cubic LuS(100)/rock-salt MgO(100) stack by r²SCAN+rVV10 with HSE06 band edges (remark: this method failed a lab check: a barrier's change between two metals on one substrate) → ΦBn 1.90 eV, ΦBp 4.79 eV
SbTa/a-Al₂O₃ by r²SCAN (remark: a learned potential made the glass; this method failed a lab check: effective work function on HfO₂) → eWF 4.70 eV